DFT results

formula & symmetry & system & functional & remark & result \\
\hline
BaCuRuAs2 & I-4m2 & (100) surface, 4.1 Å film & PBE & - & work function Φ 4.19 eV \\
rutile GeO2 & P42/mnm & (110) surface, 6.3 Å film & LDA & doubtful: it includes the strain energy of another functional's geometry & surface energy σ 1.11 J/m2 \\
Sb$_2$Y$_3$Al$_3$N$_8$ & No. 6 & - & PBE & - & volume 14.5 A^3/atom \\
Ga$_2$Al$_2$SbAs$_3$ & No. 42 & - & PBE & doubtful & m$_e$* 0.13 m_0 \\
orthorhombic BaHf$_{2}$O$_{6}$Sr & Cmmm, #65 & Va$_{\mathrm{Hf}}$[0] defect, 30 atoms per supercell, pure elements as reference & PBE & - & E$_{form}$ 16.22 eV \\
BaTlSiH & No. 156 & neutral H vacancy, cell size N$_{atoms}$ = 36 & PBEsol & - & max. displacement of host atoms 0.144 Å \\
lutetium nickel borocarbide & No. 139 & (100) face, d$_{slab}$ = 8.7 Å & PBEsol & - & work function Φ 4.03 eV \\
SiGe & No. 187 & (0001) face, d$_{slab}$ = 6.5 Å, hydrogen termination & r2SCAN & - & electron affinity (EA) 3.44 eV \\
HfZr$_3$O$_8$ & No. 121 & - & SevenNet-0 (machine-learned potential) & - & volume 11.6 A^3/atom \\
SnSi$_3$Ge$_4$ & No. 8 & neutral Ge vacancy (site 6 of 8), cell size N$_{atoms}$ = 48 & WC & doubtful: the moment doesn't fit the electron count, so bands are partly filled on this k-mesh & computed ε(lowest unoccupied) − ε(highest occupied) 0.000 eV \\
CaBi2 & Cmcm & (001) surface, 11.3 Å film & PBEsol & - & surface energy σ 0.64 J/m2 \\
Sr4Sn2BiSbP4 & Fmm2 & Ca substituting for Sr (next to 5 P and 1 Sn), 1 in 8 & PET-OMat-S (machine-learned potential) & - & substitution energy 0.15 eV \\
VW2NbS8 & Pmm2 & neutral S vacancy (site 3 of 4), 24-atom cell & PBE+D3(BJ) & - & DOS near E$_F$ (about ±0.4 eV) 0.380 states/eV per atom; spin polarization near the Fermi level -12.47 %; largest local spin magnetic moment μ$_{spin}$ 0.617 μ_B \\
ZnSnAs2 & R3m & Te substituting for As (next to 1 Sn and 3 Zn), 1 in 14 & r2SCAN & - & lattice constant a 4.199 Å; c lattice constant 20.42 Å; ⟨d⟩ from the doped site to its 4 NNs 2.729 Å; lattice volume change on a per-atom basis 2.621 % \\
LuScSi2O7 & C2 & - & r2SCAN & doubtful: it includes the strain energy of another functional's geometry & formation energy per atom -3.50 eV per atom \\
ThTe$_2$I$_2$ & No. 12 & 2D sheet, 1 ML & rVV10 & - & formation energy per atom -1.09 eV per atom \\